Calculated properties

Si-I, Fe_i–Zn_Si center, charge -1, spin 3/2, about C3v symmetry, nucleus: Si with 4 Si at 2.34 to 2.39 Å and 1 Fe at 2.46 Å, 2.46 Å from the atom with the most spin, mean of 3 alike; DD-PBE0 on HSE06 geometries (remark: the isotropic part lacks core polarization); isotropic ²⁹Si hyperfine coupling a: -0.35 MHz; axial ²⁹Si hyperfine coupling b (A∥ = a + 2b): 1.32 MHz